Task: estimate the RPBE//r2SCAN+rVV10 result for the reaction OH(surface) + 1/2 Cl2(g) → Cl(surface) + 1/2 O2(g) + 1/2 H2(g) on hydroxylated MgO(111), with 13.1 bridging OH per nm², after replacing 9.8 OH per nm² by Cl (0.92 nm² cell) (remark: not checked against measurements; a rebuilt layer, which a real surface needn't reach; this coverage is unstable against its neighbours, or a lower structure was missed).
Answer: integral reaction energy at this coverage, averaged from zero coverage 1.67 eV

Q: What does HSE06//r2SCAN+rVV10 give for the reaction HF(g) → F(surface) + 1/2 H2(g) on monolayer MoS2 with 1.4 F per nm² adsorbed (cell area 1.40 nm²) (remark: not checked against measurements)?
A: The integral reaction energy at this coverage, averaged from zero coverage is 2.19 eV.

Task: estimate the HSE06//r2SCAN+rVV10 result for the reaction NH2(surface) + 1/2 Br2(g) → Br(surface) + 1/2 N2(g) + H2(g) on AlN(0001), with NH2 on three in four of the top Al atoms and NH3 on the rest, after replacing 6.0 NH2 per nm² by Br (1.00 nm² cell) (remark: not checked against measurements; a rebuilt layer, which a real surface needn't reach; the polar slab has an unscreened field).
Answer: integral reaction energy at this coverage, averaged from zero coverage -0.12 eV

Task: estimate the RPBE//r2SCAN+rVV10 result for the reaction HF(g) → HF(surface, split or whole) on (101) surface of α-cristobalite SiO2 at an initial F coverage of 4.9 nm⁻² and an added HF coverage of 2.5 nm⁻² (cell area 1.63 nm²) (remark: not checked against measurements; a rebuilt layer, which a real surface needn't reach).
Answer: integral reaction energy at this coverage, averaged from zero coverage -0.11 eV and average ΔE of reaction over the coverage range from 1.2 per nm² to the present coverage -0.06 eV

Q: What does rev-vdW-DF2//r2SCAN+rVV10 give for the reaction Cl(g) → Cl(surface) on copper (110) surface, bare before adsorption, with 11.2 × 10¹⁴ Cl atoms/cm² adsorbed (cell area 0.72 nm²) (remark: r2SCAN+rVV10 missed its lab check; a rebuilt layer, which a real surface needn't reach)?
A: The integral reaction energy at this coverage, averaged from zero coverage is -3.10 eV.

Task: estimate the RPBE//r2SCAN+rVV10 result for the reaction O(surface) + 2 HBr(g) → 2 Br(surface) + H2O(g) on structurally rearranged, initially clean (001) face of monoclinic HfO2 with 5.7 oxygen atoms per square nanometer each replaced by 2 Br (cell area 1.05 nm²) (remark: not checked against measurements; a rebuilt layer, which a real surface needn't reach).
Answer: integral reaction energy at this coverage, averaged from zero coverage -0.49 eV and average ΔE of reaction over the coverage range from 2.8 per nm² to the present coverage -0.06 eV

Q: What does rev-vdW-DF2//r2SCAN+rVV10 give for the reaction 1/2 Br2(g) → Br(surface) on surface formed by adsorbing 7.1 Br per nm² on clean NiSi(010) (Miller indices in the Pnma cell whose shortest axis is b) (cell area 1.13 nm²) (remark: not checked against measurements; a rebuilt layer, which a real surface needn't reach; the starting surface has a lower form)?
A: The integral reaction energy at this coverage, averaged from zero coverage is -1.69 eV and the average ΔE of reaction over the coverage range from 3.5 per nm² to the present coverage is -1.51 eV.

Task: estimate the rev-vdW-DF2//r2SCAN+rVV10 result for the reaction N(g) → N(surface) on ruthenium (0001) surface, bare before adsorption, with 7.9 × 10¹⁴ N atoms/cm² adsorbed (cell area 0.76 nm²) (remark: r2SCAN+rVV10 missed its lab check).
Answer: integral reaction energy at this coverage, averaged from zero coverage -5.84 eV

Q: What does rev-vdW-DF2//r2SCAN+rVV10 give for the reaction OH(surface) + 1/2 F2(g) → F(surface) + 1/2 O2(g) + 1/2 H2(g) on hydroxylated β-Ga2O3(010) slab with initial terminal and bridging OH densities of 5.8 and 5.8 nm⁻², respectively, and F in place of 8.7 OH per nm² (cell area 1.37 nm²) (remark: not checked against measurements; a rebuilt layer, which a real surface needn't reach)?
A: The integral reaction energy at this coverage, averaged from zero coverage is -0.48 eV.

Q: What does RPBE//r2SCAN+rVV10 give for the reaction N(surface) + 3 HF(g) → 3 F(surface) + NH3(g) on β-Si3N4(10-10) after N → 3 F substitution at 6.0 sites/nm² on the clean surface (cell area 1.32 nm²) (remark: not checked against measurements; a rebuilt layer, which a real surface needn't reach)?
A: The integral reaction energy at this coverage, averaged from zero coverage is -4.68 eV and the average ΔE of reaction over the coverage range from 4.5 per nm² to the present coverage is -2.57 eV.

Task: estimate the RPBE//r2SCAN+rVV10 result for the reaction OH(surface) + 1/2 Cl2(g) → Cl(surface) + 1/2 O2(g) + 1/2 H2(g) on hydroxylated bixbyite Y2O3(111), with 3.1 bridging OH per nm², after replacing 1.0 OH per nm² by Cl (1.94 nm² cell) (remark: not checked against measurements).
Answer: integral reaction energy at this coverage, averaged from zero coverage 0.54 eV

Task: estimate the r2SCAN+rVV10 result for the reaction OH(surface) + 1/2 Cl2(g) → Cl(surface) + 1/2 O2(g) + 1/2 H2(g) on bixbyite In2O3(111) with 3.4 bridging OH nm⁻², after Cl substitution of 1.1 OH nm⁻² (cell area 1.78 nm²) (remark: not checked against measurements).
Answer: integral reaction energy at this coverage, averaged from zero coverage 0.49 eV

Q: What does RPBE//r2SCAN+rVV10 give for the reaction H2O(g) → O(surface) + H2(g) on tungsten (110) surface, bare before adsorption, with 4.7 × 10¹⁴ O atoms/cm² adsorbed (cell area 0.85 nm²) (remark: r2SCAN+rVV10 missed its lab check)?
A: The integral reaction energy at this coverage, averaged from zero coverage is -1.48 eV.

Q: What does r2SCAN+rVV10 give for the reaction 1/2 Cl2(g) → Cl(surface) on aluminum (111) surface, bare before adsorption, with 14.5 × 10¹⁴ Cl atoms/cm² adsorbed (cell area 0.83 nm²) (remark: this method missed its lab check; a rebuilt layer, which a real surface needn't reach)?
A: The integral reaction energy at this coverage, averaged from zero coverage is -2.32 eV and the average ΔE of reaction over the coverage range from 10.9 per nm² to the present coverage is -2.26 eV.

Q: What does r2SCAN+rVV10 give for the reaction H(surface) + HBr(g) → Br(surface) + H2(g) on H-terminated Si(110) (one H per top Si atom) with 2.4 H per nm² replaced by Br (cell area 1.25 nm²) (remark: this method missed its lab check on metals)?
A: The integral reaction energy at this coverage, averaged from zero coverage is -0.89 eV and the average ΔE of reaction over the coverage range from 0.8 per nm² to the present coverage is -0.88 eV.

Task: estimate the rev-vdW-DF2//r2SCAN+rVV10 result for the reaction H(g) → H(surface) on initially clean InP(110) after adsorption of 2.7 H atoms per nm² (cell area 1.47 nm²) (remark: r2SCAN+rVV10 missed its lab check on metals).
Answer: integral reaction energy at this coverage, averaged from zero coverage -2.54 eV

Q: What does HSE06//r2SCAN+rVV10 give for the reaction HF(g) → HF(surface, split or whole) on (0001) surface of α-Al2O3 with 7.3 HF per nm² adsorbed on the clean surface (cell area 1.37 nm²) (remark: not checked against measurements; a rebuilt layer, which a real surface needn't reach)?
A: The integral reaction energy at this coverage, averaged from zero coverage is -1.85 eV and the average ΔE of reaction over the coverage range from 5.1 per nm² to the present coverage is -1.27 eV.

Q: What does r2SCAN+rVV10 give for the reaction HCl(g) → HCl(surface, split or whole) on (101)-oriented anatase-phase TiO2 with HCl adsorbed on its previously bare surface at an areal density of 3.4 nm⁻² (cell area 1.16 nm²) (remark: not checked against measurements)?
A: The integral reaction energy at this coverage, averaged from zero coverage is -1.23 eV and the average ΔE of reaction over the coverage range from 2.6 per nm² to the present coverage is -1.27 eV.

Task: estimate the rev-vdW-DF2//r2SCAN+rVV10 result for the reaction H2O(g) → O(surface) + H2(g) on 4H-SiC(0001), with one H on each top Si atom, after adsorbing 12.2 O per nm² (cell area 0.98 nm²) (remark: r2SCAN+rVV10 missed its lab check on metals; a rebuilt layer, which a real surface needn't reach; on the hexagonally stacked one of this polytype's two terraces).
Answer: integral reaction energy at this coverage, averaged from zero coverage -1.81 eV

Task: estimate the RPBE//r2SCAN+rVV10 result for the reaction HCl(g) → Cl(surface) + 1/2 H2(g) on initially clean cubic TaN(100) after adsorption of 15.6 Cl atoms per nm² (cell area 0.77 nm²) (remark: not checked against measurements; a rebuilt layer, which a real surface needn't reach; r2SCAN+rVV10's magnetism here may be an artefact; the slab may be too thin; the starting surface has a lower form).
Answer: integral reaction energy at this coverage, averaged from zero coverage -0.98 eV

Q: What does RPBE//r2SCAN+rVV10 give for the reaction N(surface) + O2(g) → 2 O(surface) + 1/2 N2(g) on TiN(100), bare before modification, with each of 1.4 N per nm² replaced by 2 O (cell area 0.71 nm²) (remark: not checked against measurements; a rebuilt layer, which a real surface needn't reach)?
A: The integral reaction energy at this coverage, averaged from zero coverage is -5.16 eV.

Q: What does r2SCAN+rVV10 give for the reaction HBr(g) → Br(surface) + 1/2 H2(g) on molybdenum (110) surface, bare before adsorption, with 4.8 × 10¹⁴ Br atoms/cm² adsorbed (cell area 0.84 nm²) (remark: this method missed its lab check)?
A: The integral reaction energy at this coverage, averaged from zero coverage is -2.55 eV.

Q: What does RPBE//r2SCAN+rVV10 give for the reaction HF(g) → HF(surface, split or whole) on GaN(0001) surface precovered with 3/4 ML OH and 1/4 ML H2O atop Ga, with 7.6 HF per nm² then adsorbed (cell area 1.05 nm²) (remark: not checked against measurements; a rebuilt layer, which a real surface needn't reach; the polar slab has an unscreened field; the starting surface has a lower form)?
A: The integral reaction energy at this coverage, averaged from zero coverage is -0.61 eV and the average ΔE of reaction over the coverage range from 5.7 per nm² to the present coverage is -0.70 eV.

Task: estimate the rev-vdW-DF2//r2SCAN+rVV10 result for the reaction H(g) → H(surface) on originally pristine wurtzite-type ZnO(10-10) surface carrying 1.5 H adatoms per nm² (cell area 1.34 nm²) (remark: not checked against measurements).
Answer: integral reaction energy at this coverage, averaged from zero coverage -2.68 eV

Task: estimate the rev-vdW-DF2//r2SCAN+rVV10 result for the reaction H2O(g) → O(surface) + H2(g) on bare 2×1-reconstructed diamond(100), dimers symmetric, following oxygen adsorption to 7.9 × 10¹⁴ cm⁻² (cell area 1.01 nm²) (remark: r2SCAN+rVV10 missed its lab check on metals; a rebuilt layer, which a real surface needn't reach; r2SCAN+rVV10's magnetism here may be an artefact).
Answer: integral reaction energy at this coverage, averaged from zero coverage -0.40 eV

Task: estimate the r2SCAN+rVV10 result for the reaction OH(surface) + 1/2 Br2(g) → Br(surface) + 1/2 O2(g) + 1/2 H2(g) on hydroxylated monoclinic ZrO2(-111), with 4.5 bridging OH per nm², after replacing 0.8 OH per nm² by Br (cell area 1.33 nm²) (remark: not checked against measurements).
Answer: integral reaction energy at this coverage, averaged from zero coverage 1.21 eV

Task: estimate the rev-vdW-DF2//r2SCAN+rVV10 result for the reaction 1/2 F2(g) → F(surface) on initially bare CoSi2(111), ending in a Si-Co-Si trilayer, after adsorbing 0.9 F per nm² (cell area 1.10 nm²) (remark: not checked against measurements).
Answer: integral reaction energy at this coverage, averaged from zero coverage -3.76 eV

Task: estimate the rev-vdW-DF2//r2SCAN+rVV10 result for the reaction F(g) → F(surface) on initially bare Si0.5Ge0.5(100), with buckled dimers (p(2×2)), after adsorbing 13.1 F per nm² (cell area 1.23 nm²) (remark: r2SCAN+rVV10 missed its lab check on metals; a rebuilt layer, which a real surface needn't reach; one random arrangement of the alloy).
Answer: integral reaction energy at this coverage, averaged from zero coverage -5.32 eV

Q: What does rev-vdW-DF2//r2SCAN+rVV10 give for the reaction HBr(g) → Br(surface) + 1/2 H2(g) on silver (100) surface, bare before adsorption, with 12.0 × 10¹⁴ Br atoms/cm² adsorbed (cell area 1.33 nm²) (remark: r2SCAN+rVV10 missed its lab check; a rebuilt layer, which a real surface needn't reach)?
A: The integral reaction energy at this coverage, averaged from zero coverage is -0.77 eV.

Q: What does r2SCAN+rVV10 give for the reaction S(g) → S(surface) on nickel (100) surface, bare before adsorption, with 1.0 × 10¹⁴ S atoms/cm² adsorbed (cell area 0.96 nm²) (remark: this method missed its lab check)?
A: The integral reaction energy at this coverage, averaged from zero coverage is -6.19 eV.

Q: What does RPBE//r2SCAN+rVV10 give for the reaction Br(g) → Br(surface) on platinum (111) surface, bare before adsorption, with 11.2 × 10¹⁴ Br atoms/cm² adsorbed (cell area 0.80 nm²) (remark: r2SCAN+rVV10 missed its lab check; a rebuilt layer, which a real surface needn't reach; r2SCAN+rVV10's magnetism here may be an artefact)?
A: The integral reaction energy at this coverage, averaged from zero coverage is -1.65 eV.